{"formula": "K3Eu(PO4)2", "sg": "P21/m, #11", "case": "151Eu Mössbauer spectrum", "xc": "r2SCAN meta-GGA", "Eu IS vs. EuF3 [mm/s]": 0.6}
{"formula": "InGaMo2O8", "sg": "P-3m1, #164", "xc": "r2SCAN+SOC", "spin splitting ΔEVB [meV]": 0.00, "spin-splitting coefficient αVB [eV Å]": 0.00, "SOC-induced conduction-band spin splitting [meV]": 0.00, "conduction band spin splitting parameter αc [eV Å]": 0.00}
{"formula": "C4H12CoO9", "sg": "Cc, #9", "xc": "r2SCAN+U+rVV10", "convex hull distance ΔE_hull [meV atom⁻¹]": 81, "density [g/cm³]": 2.02}
{"formula": "AgZnIn2", "sg": "R-3m, #166", "xc": "r2SCAN meta-GGA", "EFG tensor eigenvalue Vzz for In [×10²¹ V/m²]": -10.2, "ηQ(In)": 0.00, "absolute value of the nuclear quadrupole coupling constant of indium [MHz]": 191, "maximum indium nuclear quadrupole resonance (NQR) frequency [MHz]": 31.8}